Computed values

[WC] HfTiSi₂ (space group No. 26): density of states within about 0.2 eV of the Fermi level = 0.280 states/eV per atom
[PBE] HfLiGa (space group No. 187), (11-20) surface, 8.8 Å thin film: density of states within about 0.2 eV of the Fermi level = 1.104 states/eV per atom
[PBEsol] Fe₂ZrSi₂ (space group No. 139), (100) surface, 3.8 Å thin film (remark: doubtful): density of states within about 0.2 eV of the Fermi level = 1.297 states/eV per atom
[PBEsol] InBi (space group P4/nmm), (001) surface, 19.5 Å film (remark: doubtful): density of states within about 0.2 eV of the Fermi level = 0.283 states/eV per atom
[revPBE] Sn₂GeSi (space group No. 12) (remark: doubtful): density of states within about 0.2 eV of the Fermi level = 0.060 states/eV per atom
[PBE+D3] CuBi (space group No. 194), (11-20) surface, 4.3 Å thin film: density of states within about 0.2 eV of the Fermi level = 0.302 states/eV per atom
[PBEsol] B2 NiAl, (110) surface, 6.1 Å thin film: density of states within about 0.2 eV of the Fermi level = 0.552 states/eV per atom
[PBE] potarite (PdHg) (space group P4/mmm), (110) surface, 8.5 Å film: density of states within about 0.2 eV of the Fermi level = 0.353 states/eV per atom
[LDA] PdCd₃ (space group No. 221) (remark: doubtful): density of states within about 0.2 eV of the Fermi level = 0.310 states/eV per atom
[LDA] anti-rutile Ti₂N, (100) surface, 12.4 Å thin film: density of states within about 0.2 eV of the Fermi level = 0.905 states/eV per atom
[revPBE] tetragonal CrB (space group No. 141): density of states within about 0.2 eV of the Fermi level = 0.546 states/eV per atom
[PBEsol] BeFeCoSi (space group No. 216), (110) surface, 7.5 Å thin film (remark: doubtful): density of states within about 0.2 eV of the Fermi level = 0.849 states/eV per atom
[WC] oP10-FeB₄, (010) surface, 7.9 Å thin film: density of states within about 0.2 eV of the Fermi level = 0.322 states/eV per atom, spin polarisation near the Fermi level = -17.46 %, largest spin moment on one atom = 0.477 μB
[r2SCAN] γ-TiAl (space group No. 123), (101) surface, 6.9 Å thin film: density of states within about 0.2 eV of the Fermi level = 1.166 states/eV per atom
[PBEsol] Ba4Sr (space group I4/m), (100) surface, 16.2 Å film: density of states within about 0.2 eV of the Fermi level = 1.288 states/eV per atom
[AM05] WP, (100) film, around 9 Å in thickness: density of states within about 0.2 eV of the Fermi level = 0.561 states/eV per atom
[vdW-DF-cx] HfSeTe (space group No. 156): density of states within about 0.2 eV of the Fermi level = 0.225 states/eV per atom, mean Fermi velocity = 4.192 10⁵ m/s
[PBEsol] Ag (space group Fm-3m), (111) surface, 7.2 Å film (remark: doubtful): density of states within about 0.2 eV of the Fermi level = 0.309 states/eV per atom
[PBE] CoPtGeSi (space group No. 4), (001) surface, 11.0 Å thin film: density of states within about 0.2 eV of the Fermi level = 0.439 states/eV per atom
[r2SCAN+D3(BJ)] SrSi₂ (space group No. 166), (11-20) surface, 9.7 Å thin film: density of states within about 0.2 eV of the Fermi level = 0.478 states/eV per atom
[PBEsol] NiSi₂, (111) film, around 9 Å in thickness: density of states within about 0.2 eV of the Fermi level = 0.319 states/eV per atom
[PBEsol] Ba₂N (space group No. 166), (11-20) surface, 7.9 Å thin film: density of states within about 0.2 eV of the Fermi level = 0.418 states/eV per atom
[PBEsol] In₃AsSb₂ (space group No. 164): density of states within about 0.2 eV of the Fermi level = 0.547 states/eV per atom